Calculated properties

Ta2Mn2CSi2 (space group I4/mmm)
functional: PBEsol
transverse acoustic velocity v_T in polycrystalline form: 3.444 km/s
elastic Debye temperature θ_D: 492.4 K